At the r2SCAN+rVV10 level, OH-terminated Si(111) (one OH per top Si) with 7.8 OH per nm² replaced by Cl (cell area 1.15 nm²) (remark: from a provisional projection) shows a baseline mean ICOHP per surviving Si–Si back bond, prior to modification, surface Si that goes on to bond 1 added Cl of -5.62 eV and a mean ICOHP of the intact Si–Si back bonds after modification, for surface Si bonded to 1 added Cl of -5.52 eV.